Computed values

Q: What does HSE06 give for SrAu5 (No. 191) (remark: doubtful)?
A: The density of states within about 0.2 eV of the Fermi level is 0.291 states/eV per atom.

Q: What does PBEsol give for Ti5Mn3Ge4 (C2/m)?
A: The volume is 14.4 Å³ per atom.

Task: estimate the PBEsol result for Ra4TeSeF4 (Cmmm).
Answer: mean electronic relative permittivity 4.393 and long-wavelength refractive index (mean over directions) 2.096

Q: What does r2SCAN+D3(BJ) give for ScSI (R-3m) (remark: without LO-TO splitting)?
A: The highest zone-center phonon is 317 cm⁻¹.

Q: What does r2SCAN+D4 give for Al3P2As (No. 119) (ε_biax = +1% in the (001) plane)?
A: The energy relative to the unstrained cell is 1.731 meV/atom and the mean in-plane stress, positive in tension is 1.300 GPa.

Task: estimate the LDA result for RbCaH2F (No. 123).
Answer: computed smallest direct gap 2.680 eV

Task: estimate the r2SCAN+D4+SOC result for Ag2O3 (disilver trioxide) (No. 43) (uniaxial strain ε = -1.5% along [001]).
Answer: computed band gap 0.66 eV

Task: estimate the PBEsol result for TiVAl2 (No. 123).
Answer: volume 14.8 Å³ per atom

Task: estimate the r2SCAN result for Zr2CuGe (No. 123) (lattice fixed to that of Ti2CuGe).
Answer: mean distance to the nearest neighbour 2.732 Å and mean distance from the Zr site to its 12 nearest neighbours 2.750 Å

Task: estimate the HSE06 result for BaPdAgGa (R3m).
Answer: volume 25.5 Å³ per atom

Q: What does r2SCAN give for CaYAu2Ga4 (Amm2)?
A: The formation energy is -0.69 eV per atom.

Q: What does vdW-DF2 give for KHF2 (potassium hydrogen fluoride) (No. 166)?
A: The computed smallest direct gap is 6.354 eV.

Q: What does r2SCAN give for Ca2InGaN2 (P4mm) (at 3 GPa)?
A: The volume is 16.4 Å³ per atom.

Q: What does DD-RSH-CAM give for BCl (No. 137) (at a pressure of 0.5 GPa)?
A: The computed band gap is 5.95 eV.

Task: estimate the HSE06 result for Cr2Tl (No. 139).
Answer: elastic Debye temperature 388.3 K

Q: What does HSE06 give for KAg2Cu3P2 (No. 166)?
A: The density of states within about 0.2 eV of the Fermi level is 0.024 states/eV per atom.

Task: estimate the r2SCAN result for orthorhombic perovskite potassium niobium oxide (ε_biax = -2.4% in the (001) plane).
Answer: lowest optical phonon at the zone centre (negative if imaginary) 184.4 cm⁻¹, mean electronic relative permittivity 4.821 and long-wavelength refractive index (mean over directions) 2.196
As measured, unstrained KNbO3 (Amm2) has an electronic permittivity of 4.69 and a refractive index of 2.33 (at 633 nm).

Q: What does HSE06 give for AlB2N3 (No. 186)?
A: The computed band gap is 5.31 eV.

Q: What does r2SCAN give for AuCu (No. 221)?
A: The density of states within about 0.2 eV of the Fermi level is 0.274 states/eV per atom, the mean Fermi velocity is 13.03 10⁵ m/s and the energy relative to the I41/amd structure is -13.84 meV/atom.

Q: What does PET-MAD-S 1.6 (machine-learned potential) give for Ga4NSb3 (No. 25)?
A: The volume is 23.6 Å³ per atom.

Task: estimate the PBEsol result for Ta2W2Ru (No. 12).
Answer: lowest optical phonon at the zone centre (negative if imaginary) 113.6 cm⁻¹

Q: What does vdW-DF2 give for fcc iridium (ε_biax = -0.8% in the (111) plane)?
A: The resistivity times mean free path, ρλ (in the basal plane) is 3.920 10⁻¹⁶ Ω m², the resistivity times mean free path, ρλ (along c) is 3.854 10⁻¹⁶ Ω m², the energy relative to the unstrained cell is 3.707 meV/atom and the mean in-plane stress, positive in tension is -4.745 GPa.

Q: What does r2SCAN+D4 give for K3Cu2AgC6 (No. 12)?
A: The computed band gap is 2.00 eV.

Task: estimate the LDA result for WSTe (No. 160) (at a pressure of 2 GPa).
Answer: volume 19.5 Å³ per atom